We ran r²SCAN on SrPdGa<sub>4</sub> [#63] and found that its formation energy is -0.49 eV atom⁻¹.
We ran r²SCAN on HfNbAl<sub>6</sub> [#123] and found that its formation energy is -0.45 eV atom⁻¹.
When Y<sub>2</sub>Se [#63] is calculated with r2SCAN+rVV10, the formation energy is -1.35 eV atom⁻¹.
When YFeAl5 [P4/mmm] is calculated with r²SCAN, the formation energy is -0.35 eV atom⁻¹.
We ran r²SCAN on La<sub>4</sub>CoPd [#15] and found that its formation energy is -0.25 eV atom⁻¹.
When VMnRu [#107] is calculated with r²SCAN, the formation energy is -0.26 eV atom⁻¹.
When UAs<sub>2</sub>O<sub>6</sub> [#12] is calculated with r2SCAN+rVV10, the formation energy is -2.16 eV atom⁻¹.
When Zr6NiAs2 [P-62m] is calculated with r²SCAN, the formation energy is -0.82 eV atom⁻¹.